At the GGA-PBEsol level, Fe6Al5Ga3 (Pm) shows a DOS within ~0.4 eV of E_F of 0.937 states/eV per atom, a DOS spin polarization near E_F of -53.99 % and a largest local spin magnetic moment μ_spin of 1.927 μB.